DFT-LDA run on C1 N3 Ti4 in Cmmm, (001) in-plane biaxial strain of -1% finished: DOS near EF (about ±0.2 eV) = 0.341 states/eV per atom, E_strain = 3.895 meV/atom, ⟨σ∥⟩ (tension positive) = -6.878 GPa
GGA-PBEsol run on Pd1 Pt1 Si2 in P2₁/m, (001) in-plane biaxial strain of -1% finished: lattice parameter a = 5.489 Å, b-axis length = 3.515 Å, unit cell dimension c = 6.045 Å, density ρ = 10.19 g/cm3, average nearest-neighbor distance = 2.420 Å, shortest Si–neighbor distance in the first coordination shell = 2.413 Å